Calculated properties

## orthorhombic Ba2TiS4 (Pnma)
r2SCAN results
formation energy: -2.1 eV per atom

## orthorhombic Ta3O2 (Aem2)
r2SCAN+rVV10 results
formation energy: -1.7 eV per atom

## tetragonal Ba4TiNb9O18 (P4/mmm)
r2SCAN results
formation energy: -2.9 eV per atom

## SrCuBi (P63/mmc)
r2SCAN results
formation energy: -0.6 eV per atom